* Sr5Ge3 (space group I4/mcm): r²SCAN with spin–orbit coupling (remark: The undoped crystal's own electrons and holes change the coefficient by 10 μV/K or more up to 10²¹ per cm³ at 300 K, up to 10²¹ at 600 K and up to 10²¹ at 900 K, and the second set's often at heavier doping and lower temperature too. Those values, of which some even have their sign reversed, hang on the overlap, and on giving electrons and holes the same relaxation time. r2SCAN can close a real gap. HSE06 gives these bands no gap) Seebeck coefficient along a at zero doping and T = 300 K 21 uV/K, Seebeck coefficient along a at zero doping and T = 600 K 12 uV/K, Seebeck coefficient along a at zero doping and T = 900 K -6 uV/K, intrinsic c-axis thermopower at room temperature -21 uV/K, intrinsic c-axis thermopower at 600 K -33 uV/K, intrinsic c-axis thermopower at 900 K -34 uV/K
* CuInSeS (space group Cc): r²SCAN with spin–orbit coupling (remark: The undoped crystal's own electrons and holes change the coefficient by 10 μV/K or more up to 10¹⁸ per cm³ at 300 K, up to 10¹⁹ at 600 K and up to 10²⁰ at 900 K, and the second set's often at heavier doping and lower temperature too. Those values, of which some even have their sign reversed, hang on the gap, and on giving electrons and holes the same relaxation time. r2SCAN usually makes a gap too narrow. HSE06 gives these bands a gap of 1.00 eV) S (undoped, highest-σ direction, 300 K) -289 uV/K, S (undoped, highest-σ direction, 600 K) -141 uV/K, S (undoped, highest-σ direction, 900 K) -102 uV/K, intrinsic S at room temperature along the principal axis with the second-largest σ -332 uV/K, intrinsic S at T = 600 K along the principal axis with the second-largest σ -153 uV/K, intrinsic S at T = 900 K along the principal axis with the second-largest σ -106 uV/K
* monoclinic Ba₂ZnAsN (space group #11): HSE06 with spin–orbit coupling S (undoped, highest-σ direction, 900 K) 515 uV/K, intrinsic S at T = 900 K along the principal axis with the second-largest σ -401 uV/K, thermopower S at 900 K (undoped, direction of third-highest electrical conductivity) -396 uV/K
* tetragonal Ba₅Bi₂OTe (space group #123): r²SCAN with spin–orbit coupling (remark: The undoped crystal's own electrons and holes change the coefficient by 10 μV/K or more up to 10¹⁸ per cm³ at 600 K and up to 10¹⁹ at 900 K, and the second set's often at heavier doping and lower temperature too. Those values hang on the gap, and on giving electrons and holes the same relaxation time. r2SCAN usually makes a gap too narrow. HSE06 gives these bands a gap of 0.39 eV) intrinsic S at room temperature 112 uV/K, intrinsic S at 600 K 73 uV/K, intrinsic S at 900 K 48 uV/K